Computed values

crystal	space group	case	method	ionization energy [eV]
tetragonal Li₄Mn(PO₄)P	P4̄2₁m	(102) face	DFT-r2SCAN	3.43